{"formula": "mercury zinc selenide HgZn2Se3", "sg": "Imm2", "case": "temperature: 600, bands: hse06, carriers: electrons, doping: 19", "xc": "AMSET without the carriers' screening of phonons (r2SCAN's bands fitted to HSE06's, with spin-orbit coupling)", "mobility of electrons at 600 K by AMSET [cm²/(V s)]": 162, "mobility of electrons at 600 K by AMSET along the second-best axis [cm²/(V s)]": 162, "share of polar phonons in the pure crystal's scattering of electrons at 600 K [%]": 98, "rate at which polar phonons scatter electrons in the pure crystal at 600 K [per ps]": 89.0, "mobility with 10¹⁹ electrons per cm³ at 600 K by AMSET [cm²/(V s)]": 130, "conductivity with 10¹⁹ electrons per cm³ at 600 K by AMSET [S/cm]": 208}
{"formula": "thallium mercury telluride Tl2Hg3Te4", "sg": "C2/c", "xc": "AMSET without the carriers' screening of phonons (r2SCAN's bands fitted to HSE06's, with spin-orbit coupling)", "mobility of electrons at 600 K by AMSET [cm²/(V s)]": 24, "peak power factor with electrons at 600 K by AMSET [μW/(cm K²)]": 15.5, "Seebeck coefficient with 10¹⁹ electrons per cm³ at 600 K by AMSET [μV/K]": -389, "peak figure of merit with electrons at 600 K for an assumed lattice": 0.63, "mobility of electrons at 600 K by AMSET along the second-best axis [cm²/(V s)]": 27, "rate at which polar phonons scatter electrons in the pure crystal at 600 K [per ps]": 158.3}
{"formula": "chalcopyrite copper aluminum diselenide", "sg": "I-42d", "xc": "AMSET without the carriers' screening of phonons (r2SCAN's bands fitted to HSE06's, with spin-orbit coupling)", "mobility of electrons at 600 K by AMSET [cm²/(V s)]": 223, "peak power factor with electrons at 600 K by AMSET [μW/(cm K²)]": 6.6, "Seebeck coefficient with 10¹⁹ electrons per cm³ at 600 K by AMSET [μV/K]": -172, "peak figure of merit with electrons at 600 K for an assumed lattice": 0.31, "mobility of electrons at 600 K by AMSET along the second-best axis [cm²/(V s)]": 215, "rate at which polar phonons scatter electrons in the pure crystal at 600 K [per ps]": 41.1}
{"formula": "InTe (indium monotelluride)", "sg": "P63/mmc", "xc": "AMSET without the carriers' screening of phonons (r2SCAN's bands fitted to HSE06's, with spin-orbit coupling)", "mobility of electrons at 600 K by AMSET [cm²/(V s)]": 100, "peak power factor with electrons at 600 K by AMSET [μW/(cm K²)]": 24.0, "Seebeck coefficient with 10¹⁹ electrons per cm³ at 600 K by AMSET [μV/K]": -330, "peak figure of merit with electrons at 600 K for an assumed lattice": 0.88, "mobility of electrons at 600 K by AMSET along the second-best axis [cm²/(V s)]": 92, "rate at which polar phonons scatter electrons in the pure crystal at 600 K [per ps]": 56.7}
{"formula": "silver magnesium tin sulfide Ag2MgSnS4", "sg": "P-42m", "xc": "AMSET without the carriers' screening of phonons (r2SCAN's bands fitted to HSE06's, with spin-orbit coupling)", "mobility of electrons at 600 K by AMSET [cm²/(V s)]": 68, "peak power factor with electrons at 600 K by AMSET [μW/(cm K²)]": 6.5, "Seebeck coefficient with 10¹⁹ electrons per cm³ at 600 K by AMSET [μV/K]": -233, "peak figure of merit with electrons at 600 K for an assumed lattice": 0.27, "mobility of electrons at 600 K by AMSET along the second-best axis [cm²/(V s)]": 71, "rate at which polar phonons scatter electrons in the pure crystal at 600 K [per ps]": 90.1}
{"formula": "AgIn2PSe2", "sg": "I-4m2", "xc": "AMSET without the carriers' screening of phonons (r2SCAN's bands fitted to HSE06's, with spin-orbit coupling)", "mobility of electrons at 600 K by AMSET [cm²/(V s)]": 411, "peak power factor with electrons at 600 K by AMSET [μW/(cm K²)]": 6.6, "Seebeck coefficient with 10¹⁹ electrons per cm³ at 600 K by AMSET [μV/K]": -125, "peak figure of merit with electrons at 600 K for an assumed lattice": 0.31, "mobility of electrons at 600 K by AMSET along the second-best axis [cm²/(V s)]": 432, "rate at which polar phonons scatter electrons in the pure crystal at 600 K [per ps]": 36.4}
{"formula": "ZnAlPS", "sg": "R3m", "xc": "AMSET without the carriers' screening of phonons (r2SCAN's bands fitted to HSE06's, with spin-orbit coupling)", "mobility of electrons at 600 K by AMSET [cm²/(V s)]": 51, "peak power factor with electrons at 600 K by AMSET [μW/(cm K²)]": 17.7, "Seebeck coefficient with 10¹⁹ electrons per cm³ at 600 K by AMSET [μV/K]": -356, "peak figure of merit with electrons at 600 K for an assumed lattice": 0.64, "mobility of electrons at 600 K by AMSET along the second-best axis [cm²/(V s)]": 54, "rate at which polar phonons scatter electrons in the pure crystal at 600 K [per ps]": 84.7}
{"formula": "ordered ReSe0.5S1.5", "sg": "P-1", "xc": "AMSET without the carriers' screening of phonons (r2SCAN's bands fitted to HSE06's, with spin-orbit coupling)", "mobility of electrons at 600 K by AMSET [cm²/(V s)]": 262, "peak power factor with electrons at 600 K by AMSET [μW/(cm K²)]": 25.5, "Seebeck coefficient with 10¹⁹ electrons per cm³ at 600 K by AMSET [μV/K]": -410, "peak figure of merit with electrons at 600 K for an assumed lattice": 1.20, "mobility of electrons at 600 K by AMSET along the second-best axis [cm²/(V s)]": 342, "rate at which polar phonons scatter electrons in the pure crystal at 600 K [per ps]": 4.8}
{"formula": "orthorhombic zinc monoarsenide", "case": "temperature: 600, carriers: electrons, doping: 19", "xc": "AMSET, without screening, in r2SCAN with spin-orbit coupling", "mobility of electrons at 600 K by AMSET [cm²/(V s)]": 167, "Seebeck coefficient with 10¹⁹ electrons per cm³ at 600 K by AMSET [μV/K]": -349, "peak power factor with electrons at 600 K by AMSET [μW/(cm K²)]": 51.6}
{"formula": "Cu2ZnGeTe2S2", "sg": "Pmn21", "xc": "AMSET without the carriers' screening of phonons (r2SCAN's bands fitted to HSE06's, with spin-orbit coupling)", "mobility of electrons at 600 K by AMSET [cm²/(V s)]": 27, "peak power factor with electrons at 600 K by AMSET [μW/(cm K²)]": 19.0, "Seebeck coefficient with 10¹⁹ electrons per cm³ at 600 K by AMSET [μV/K]": -440, "peak figure of merit with electrons at 600 K for an assumed lattice": 0.78, "mobility of electrons at 600 K by AMSET along the second-best axis [cm²/(V s)]": 30, "rate at which polar phonons scatter electrons in the pure crystal at 600 K [per ps]": 71.2}
{"formula": "GaOF", "sg": "Pmn21", "xc": "AMSET without the carriers' screening of phonons (r2SCAN's bands fitted to HSE06's, with spin-orbit coupling)", "mobility of electrons at 600 K by AMSET [cm²/(V s)]": 14, "peak power factor with electrons at 600 K by AMSET [μW/(cm K²)]": 1.3, "Seebeck coefficient with 10¹⁹ electrons per cm³ at 600 K by AMSET [μV/K]": -227, "peak figure of merit with electrons at 600 K for an assumed lattice": 0.07, "mobility of electrons at 600 K by AMSET along the second-best axis [cm²/(V s)]": 14, "rate at which polar phonons scatter electrons in the pure crystal at 600 K [per ps]": 318.1}
{"formula": "SbS2", "sg": "C2/m", "xc": "AMSET without the carriers' screening of phonons (r2SCAN's bands fitted to HSE06's, with spin-orbit coupling)", "mobility of electrons at 600 K by AMSET [cm²/(V s)]": 12, "peak power factor with electrons at 600 K by AMSET [μW/(cm K²)]": 7.2, "Seebeck coefficient with 10¹⁹ electrons per cm³ at 600 K by AMSET [μV/K]": -392, "peak figure of merit with electrons at 600 K for an assumed lattice": 0.36, "mobility of electrons at 600 K by AMSET along the second-best axis [cm²/(V s)]": 8, "rate at which polar phonons scatter electrons in the pure crystal at 600 K [per ps]": 250.6}
{"formula": "mercury cadmium sulfide HgCd2S3", "sg": "Cc", "xc": "AMSET without the carriers' screening of phonons (r2SCAN's bands fitted to HSE06's, with spin-orbit coupling)", "mobility of electrons at 600 K by AMSET [cm²/(V s)]": 88, "peak power factor with electrons at 600 K by AMSET [μW/(cm K²)]": 3.0, "Seebeck coefficient with 10¹⁹ electrons per cm³ at 600 K by AMSET [μV/K]": -159, "peak figure of merit with electrons at 600 K for an assumed lattice": 0.16, "mobility of electrons at 600 K by AMSET along the second-best axis [cm²/(V s)]": 86, "rate at which polar phonons scatter electrons in the pure crystal at 600 K [per ps]": 119.3}
{"formula": "ordered MgSe0.5S0.5", "sg": "R-3m", "case": "temperature: 600, bands: hse06, carriers: electrons, doping: 19", "xc": "AMSET without the carriers' screening of phonons (r2SCAN's bands fitted to HSE06's, with spin-orbit coupling)", "mobility of electrons at 600 K by AMSET [cm²/(V s)]": 25, "mobility of electrons at 600 K by AMSET along the second-best axis [cm²/(V s)]": 25, "share of polar phonons in the pure crystal's scattering of electrons at 600 K [%]": 99, "rate at which polar phonons scatter electrons in the pure crystal at 600 K [per ps]": 213.5, "mobility with 10¹⁹ electrons per cm³ at 600 K by AMSET [cm²/(V s)]": 23, "conductivity with 10¹⁹ electrons per cm³ at 600 K by AMSET [S/cm]": 36}
{"formula": "yttrium gallium sulfide Y3GaS6", "sg": "R3", "xc": "AMSET without the carriers' screening of phonons (r2SCAN's bands fitted to HSE06's, with spin-orbit coupling)", "mobility of electrons at 600 K by AMSET [cm²/(V s)]": 3, "peak power factor with electrons at 600 K by AMSET [μW/(cm K²)]": 5.9, "Seebeck coefficient with 10¹⁹ electrons per cm³ at 600 K by AMSET [μV/K]": -497, "peak figure of merit with electrons at 600 K for an assumed lattice": 0.31, "mobility of electrons at 600 K by AMSET along the second-best axis [cm²/(V s)]": 3, "rate at which polar phonons scatter electrons in the pure crystal at 600 K [per ps]": 460.7}
{"formula": "Zn2BeO3", "sg": "Imm2", "xc": "AMSET without the carriers' screening of phonons (r2SCAN's bands fitted to HSE06's, with spin-orbit coupling)", "mobility of electrons at 600 K by AMSET [cm²/(V s)]": 34, "peak power factor with electrons at 600 K by AMSET [μW/(cm K²)]": 2.2, "Seebeck coefficient with 10¹⁹ electrons per cm³ at 600 K by AMSET [μV/K]": -216, "peak figure of merit with electrons at 600 K for an assumed lattice": 0.11, "mobility of electrons at 600 K by AMSET along the second-best axis [cm²/(V s)]": 35, "rate at which polar phonons scatter electrons in the pure crystal at 600 K [per ps]": 134.1}
{"formula": "ordered Mg0.5Hg0.5S", "sg": "P-4m2", "xc": "AMSET without the carriers' screening of phonons (r2SCAN's bands fitted to HSE06's, with spin-orbit coupling)", "mobility of electrons at 600 K by AMSET [cm²/(V s)]": 42, "peak power factor with electrons at 600 K by AMSET [μW/(cm K²)]": 2.4, "Seebeck coefficient with 10¹⁹ electrons per cm³ at 600 K by AMSET [μV/K]": -192, "peak figure of merit with electrons at 600 K for an assumed lattice": 0.13, "mobility of electrons at 600 K by AMSET along the second-best axis [cm²/(V s)]": 44, "rate at which polar phonons scatter electrons in the pure crystal at 600 K [per ps]": 189.6}
{"formula": "bismuth ruthenium telluride BiRuTe", "sg": "P21/c", "xc": "AMSET without the carriers' screening of phonons (r2SCAN's bands fitted to HSE06's, with spin-orbit coupling)", "mobility of electrons at 600 K by AMSET [cm²/(V s)]": 54, "peak power factor with electrons at 600 K by AMSET [μW/(cm K²)]": 39.6, "Seebeck coefficient with 10¹⁹ electrons per cm³ at 600 K by AMSET [μV/K]": -403, "peak figure of merit with electrons at 600 K for an assumed lattice": 1.09, "mobility of electrons at 600 K by AMSET along the second-best axis [cm²/(V s)]": 70, "rate at which polar phonons scatter electrons in the pure crystal at 600 K [per ps]": 38.3}
{"formula": "Ag2GaBO4", "sg": "I-4", "xc": "AMSET without the carriers' screening of phonons (r2SCAN's bands fitted to HSE06's, with spin-orbit coupling)", "mobility of electrons at 600 K by AMSET [cm²/(V s)]": 22, "peak power factor with electrons at 600 K by AMSET [μW/(cm K²)]": 2.3, "Seebeck coefficient with 10¹⁹ electrons per cm³ at 600 K by AMSET [μV/K]": -237, "peak figure of merit with electrons at 600 K for an assumed lattice": 0.12, "mobility of electrons at 600 K by AMSET along the second-best axis [cm²/(V s)]": 22, "rate at which polar phonons scatter electrons in the pure crystal at 600 K [per ps]": 214.2}
{"formula": "CdAlSbS", "sg": "R3m", "xc": "AMSET without the carriers' screening of phonons (r2SCAN's bands fitted to HSE06's, with spin-orbit coupling)", "mobility of electrons at 600 K by AMSET [cm²/(V s)]": 121, "peak power factor with electrons at 600 K by AMSET [μW/(cm K²)]": 6.0, "Seebeck coefficient with 10¹⁹ electrons per cm³ at 600 K by AMSET [μV/K]": -194, "peak figure of merit with electrons at 600 K for an assumed lattice": 0.28, "mobility of electrons at 600 K by AMSET along the second-best axis [cm²/(V s)]": 107, "rate at which polar phonons scatter electrons in the pure crystal at 600 K [per ps]": 67.7}
{"formula": "β-GaSe", "sg": "P63/mmc", "case": "temperature: 600, carriers: electrons, doping: 19", "xc": "AMSET, without screening, in r2SCAN with spin-orbit coupling", "mobility of electrons at 600 K by AMSET [cm²/(V s)]": 55, "Seebeck coefficient with 10¹⁹ electrons per cm³ at 600 K by AMSET [μV/K]": -414, "peak power factor with electrons at 600 K by AMSET [μW/(cm K²)]": 40.1}
{"formula": "Ba4In2Te2Se5", "sg": "P4/mbm", "xc": "AMSET without the carriers' screening of phonons (r2SCAN's bands fitted to HSE06's, with spin-orbit coupling)", "mobility of electrons at 600 K by AMSET [cm²/(V s)]": 1, "peak power factor with electrons at 600 K by AMSET [μW/(cm K²)]": 2.2, "Seebeck coefficient with 10¹⁹ electrons per cm³ at 600 K by AMSET [μV/K]": -527, "peak figure of merit with electrons at 600 K for an assumed lattice": 0.13, "mobility of electrons at 600 K by AMSET along the second-best axis [cm²/(V s)]": 0.0, "rate at which polar phonons scatter electrons in the pure crystal at 600 K [per ps]": 772.5}
{"formula": "AgGaTeS", "sg": "Cc", "xc": "AMSET without the carriers' screening of phonons (r2SCAN's bands fitted to HSE06's, with spin-orbit coupling)", "mobility of electrons at 600 K by AMSET [cm²/(V s)]": 180, "Seebeck coefficient with 10¹⁹ electrons per cm³ at 600 K by AMSET [μV/K]": -164, "mobility of electrons at 600 K by AMSET along the second-best axis [cm²/(V s)]": 175, "rate at which polar phonons scatter electrons in the pure crystal at 600 K [per ps]": 52.5, "share of polar phonons in the pure crystal's scattering of electrons at 600 K [%]": 92, "conductivity with 10¹⁹ electrons per cm³ at 600 K by AMSET [S/cm]": 208}
{"formula": "thallium hafnium telluride Tl2HfTe3", "sg": "P21/m", "case": "temperature: 600, carriers: electrons, doping: 19", "xc": "AMSET, without screening, in r2SCAN with spin-orbit coupling", "mobility of electrons at 600 K by AMSET [cm²/(V s)]": 9, "Seebeck coefficient with 10¹⁹ electrons per cm³ at 600 K by AMSET [μV/K]": 50, "peak power factor with electrons at 600 K by AMSET [μW/(cm K²)]": 6.3}